When the Al–F complex (Al_Ga–F_i) in gallium mononitride (charge 0, spin 1/2, about Cs symmetry, nucleus: F with 1 Al at 1.72 Å, part of the defect, 2.1 Å from the atom with the most spin) is calculated with HSE (remark: this charge is never the stable one; in a test radical the isotropic part was over 25% off the all-electron value), the Fermi contact hyperfine constant for ¹⁹F is 418 MHz and the anisotropic hf coupling A_aniso of ¹⁹F (A∥ = A_iso + 2A_aniso) is 153 MHz.